Calculated properties

| Crystal | Method | Remark | Work function of the separated electrode [eV] | Unrelaxed W_ad [J/m2] |
|---|---|---|---|---|
| largely disordered Be3Nb on amorphous HfO2 with 2 O/nm² between them | DFT (r2SCAN) | a learned potential made the glass | 4.185 | 3.196 |
| amorphous HfO2–crystalline Cu3Mo interface, with 7 O/nm² at the interface | DFT (r2SCAN) | a learned potential made the glass | 5.503 | 2.953 |